Relaxed structures from a DFT study of the reaction Ga(C2H5)3(g) → Ga(C2H5)2* + C2H5* (dissociative adsorption; Ga(C2H5)2 goes to the As atom and C2H5 to the Ga atom) at the two atoms of one dimer (bare Ga and bare As) on clean GaAs(001)-c(4×4)α

They can include metastable forms and reference structures, such as a clean host or a free molecule. Learned potentials proposed many of the starting structures, and made any amorphous part.

A slab (As35C6Ga28H27), relaxed in r2SCAN+rVV10 with the first 28 atoms held:
96
Lattice="11.2954 0 0 0 11.2954 0 0 0 27.5" pbc="T T F"
H 0.589 0.589 6
H 6.237 0.589 6
H 2.235 2.235 6
H 7.882 2.235 6
H 5.058 5.058 6
H 10.706 5.058 6
H 0.589 6.237 6
H 6.237 6.237 6
H 2.235 7.882 6
H 7.882 7.882 6
H 5.058 10.706 6
H 10.706 10.706 6
As 1.412 1.412 6.994
As 7.06 1.412 6.994
As 4.236 4.236 6.994
As 9.883 4.236 6.994
As 1.412 7.06 6.994
As 7.06 7.06 6.994
As 4.236 9.883 6.994
As 9.883 9.883 6.994
Ga 2.824 0 8.406
Ga 8.472 0 8.406
Ga 0 2.824 8.406
Ga 5.648 2.824 8.406
Ga 2.824 5.648 8.406
Ga 8.472 5.648 8.406
Ga 0 8.472 8.406
Ga 5.648 8.472 8.406
As 9.873 1.439 9.813
As 4.234 1.457 9.824
As 1.459 4.234 9.823
As 7.095 4.205 9.811
As 4.208 7.092 9.808
As 9.887 7.106 9.822
As 1.437 9.877 9.814
As 7.104 9.89 9.826
Ga 0.025 0.029 11.218
Ga 5.699 0.057 11.221
Ga 5.613 5.612 11.168
Ga 0.049 5.696 11.213
Ga 2.888 8.549 11.248
Ga 2.905 2.904 11.273
Ga 8.553 2.888 11.257
Ga 8.602 8.602 11.257
As 7.094 7.074 12.435
As 1.459 1.464 12.592
As 10.007 4.242 12.641
As 1.468 7.131 12.65
As 4.244 9.996 12.636
As 7.124 1.484 12.669
As 4.275 4.27 12.765
As 9.971 9.979 12.763
Ga 8.449 5.658 13.838
Ga 5.709 8.469 13.816
Ga 2.832 0.137 14.099
Ga 0.147 2.841 14.118
Ga 2.729 5.638 14.125
Ga 0.265 8.664 14.149
Ga 8.664 0.278 14.157
Ga 5.646 2.753 14.167
As 9.871 7.107 15.218
As 7.116 9.875 15.241
As 4.344 7.127 15.436
As 7.116 4.38 15.503
As 4.225 1.425 15.657
As 10.168 1.415 15.714
As 1.448 4.243 15.669
As 1.39 10.181 15.698
Ga 9.309 3.597 16.133
Ga 3.569 9.321 16.115
Ga 6.507 6.538 16.486
As 8.282 8.267 16.734
As 10.874 5.436 16.772
As 5.416 10.864 16.778
H 4.307 3.923 16.936
H 2.187 7.436 17.832
C 4.251 4.156 18.003
Ga 4.323 6.117 18.15
H 3.252 3.827 18.3
H 5.332 2.327 18.448
H 6.332 3.767 18.57
C 2.848 7.312 18.697
C 5.327 3.377 18.756
H 7.114 6.251 18.801
H 6.348 7.838 18.83
C 6.159 6.769 18.937
H 3.241 8.307 18.943
H 1.615 5.767 19.604
H 5.163 3.393 19.836
C 2.035 6.742 19.862
H 1.197 7.396 20.119
C 5.692 6.488 20.385
H 5.344 5.462 20.531
H 4.887 7.162 20.675
H 2.637 6.612 20.764
H 6.521 6.643 21.081

A slab (As35C6Ga28H27), relaxed in r2SCAN+rVV10 with the first 28 atoms held:
96
Lattice="11.2954 0 0 0 11.2954 0 0 0 27.5" pbc="T T F"
H 0.589 0.589 6
H 6.237 0.589 6
H 2.235 2.235 6
H 7.882 2.235 6
H 5.058 5.058 6
H 10.706 5.058 6
H 0.589 6.237 6
H 6.237 6.237 6
H 2.235 7.882 6
H 7.882 7.882 6
H 5.058 10.706 6
H 10.706 10.706 6
As 1.412 1.412 6.994
As 7.06 1.412 6.994
As 4.236 4.236 6.994
As 9.883 4.236 6.994
As 1.412 7.06 6.994
As 7.06 7.06 6.994
As 4.236 9.883 6.994
As 9.883 9.883 6.994
Ga 2.824 0 8.406
Ga 8.472 0 8.406
Ga 0 2.824 8.406
Ga 5.648 2.824 8.406
Ga 2.824 5.648 8.406
Ga 8.472 5.648 8.406
Ga 0 8.472 8.406
Ga 5.648 8.472 8.406
As 9.876 1.435 9.813
As 4.233 1.46 9.82
As 1.46 4.233 9.821
As 7.096 4.208 9.812
As 4.208 7.095 9.813
As 9.883 7.107 9.823
As 1.435 9.876 9.812
As 7.107 9.883 9.824
Ga 0.026 0.025 11.222
Ga 5.698 0.051 11.205
Ga 5.623 5.621 11.174
Ga 0.051 5.698 11.206
Ga 2.906 2.905 11.274
Ga 8.552 2.882 11.253
Ga 2.88 8.552 11.252
Ga 8.598 8.598 11.268
As 7.088 7.086 12.466
As 1.463 1.459 12.593
As 10.02 4.231 12.628
As 4.23 10.02 12.626
As 7.126 1.463 12.654
As 1.46 7.128 12.654
As 4.279 4.276 12.757
As 9.974 9.973 12.77
Ga 8.477 5.646 13.828
Ga 5.644 8.474 13.822
Ga 2.836 0.153 14.122
Ga 5.639 2.732 14.133
Ga 0.154 2.833 14.118
Ga 2.733 5.639 14.124
Ga 8.667 0.271 14.159
Ga 0.269 8.667 14.165
As 7.075 9.896 15.239
As 9.892 7.079 15.251
As 7.147 4.294 15.463
As 4.29 7.146 15.456
As 10.182 1.394 15.712
As 4.223 1.47 15.671
As 1.477 4.219 15.66
As 1.394 10.184 15.715
Ga 9.352 3.58 16.162
Ga 6.456 6.458 16.22
Ga 3.579 9.351 16.159
As 8.163 8.181 16.675
As 10.923 5.406 16.799
As 5.415 10.908 16.804
H 10.214 10.406 18.203
H 6.05 6.431 18.387
H 8.536 5.545 18.543
H 11.034 8.03 18.637
H 6.212 4.831 19.116
C 6.508 5.877 19.238
C 10.617 10.094 19.171
H 0.369 10.414 19.192
C 8.011 6.092 19.334
Ga 8.565 8.022 19.333
C 10.462 8.588 19.385
H 6.196 9.031 19.619
H 7.402 10.3 19.586
H 10.084 10.665 19.935
C 7.193 9.303 19.983
H 5.982 6.282 20.106
H 8.379 5.657 20.271
H 10.876 8.293 20.357
C 7.205 9.331 21.516
H 6.977 8.35 21.943
H 8.184 9.628 21.904
H 6.472 10.034 21.923

A slab (As35C6Ga28H27), relaxed in r2SCAN+rVV10 with the first 28 atoms held:
96
Lattice="11.2954 0 0 0 11.2954 0 0 0 27.5" pbc="T T F"
H 0.589 0.589 6
H 6.237 0.589 6
H 2.235 2.235 6
H 7.882 2.235 6
H 5.058 5.058 6
H 10.706 5.058 6
H 0.589 6.237 6
H 6.237 6.237 6
H 2.235 7.882 6
H 7.882 7.882 6
H 5.058 10.706 6
H 10.706 10.706 6
As 1.412 1.412 6.994
As 7.06 1.412 6.994
As 4.236 4.236 6.994
As 9.883 4.236 6.994
As 1.412 7.06 6.994
As 7.06 7.06 6.994
As 4.236 9.883 6.994
As 9.883 9.883 6.994
Ga 2.824 0 8.406
Ga 8.472 0 8.406
Ga 0 2.824 8.406
Ga 5.648 2.824 8.406
Ga 2.824 5.648 8.406
Ga 8.472 5.648 8.406
Ga 0 8.472 8.406
Ga 5.648 8.472 8.406
As 9.876 1.435 9.813
As 4.234 1.459 9.821
As 1.459 4.234 9.821
As 7.095 4.207 9.813
As 4.208 7.095 9.813
As 9.883 7.107 9.824
As 1.435 9.876 9.813
As 7.107 9.884 9.824
Ga 0.026 0.026 11.222
Ga 5.698 0.051 11.208
Ga 5.621 5.62 11.173
Ga 0.05 5.699 11.207
Ga 2.905 2.905 11.273
Ga 8.551 2.88 11.254
Ga 2.881 8.551 11.253
Ga 8.598 8.598 11.267
As 7.086 7.086 12.464
As 1.462 1.463 12.591
As 10.017 4.231 12.628
As 4.229 10.019 12.628
As 7.127 1.462 12.658
As 1.464 7.126 12.656
As 4.276 4.277 12.758
As 9.973 9.973 12.77
Ga 8.476 5.649 13.827
Ga 5.647 8.477 13.825
Ga 2.834 0.156 14.12
Ga 5.636 2.733 14.131
Ga 0.154 2.835 14.119
Ga 2.731 5.636 14.133
Ga 8.668 0.269 14.163
Ga 0.273 8.668 14.16
As 9.897 7.08 15.244
As 7.081 9.888 15.245
As 7.143 4.292 15.471
As 4.289 7.145 15.468
As 10.186 1.394 15.711
As 4.223 1.471 15.668
As 1.471 4.22 15.671
As 1.393 10.186 15.712
Ga 9.354 3.577 16.157
Ga 6.47 6.476 16.184
Ga 3.578 9.355 16.162
As 8.189 8.18 16.685
As 10.907 5.411 16.804
As 5.412 10.91 16.799
H 8.346 11.22 17.866
H 11.247 8.394 18.058
C 8.615 11.002 18.905
H 5.833 8.722 18.961
H 9.678 11.253 18.99
C 11.287 8.462 19.151
Ga 8.394 9.053 19.249
H 0.205 9.507 19.387
H 6.606 7.226 19.471
H 0.855 7.869 19.474
H 7.919 1.65 19.64
H 9.807 6.934 19.58
C 6.58 8.309 19.649
H 6.713 0.373 19.738
C 7.78 0.582 19.842
C 9.982 7.994 19.793
H 8.041 0.421 20.891
H 10.056 8.064 20.885
C 6.163 8.587 21.097
H 5.197 8.136 21.344
H 6.076 9.659 21.287
H 6.893 8.191 21.808
